Compound & Space group & Functional & Computed minimum direct band gap [eV] \\
\hline
K$_{5}$AgAs$_{2}$ (potassium silver arsenide) & P6$_{3}$/mmc, hexagonal & HSE06 & 1.05 \\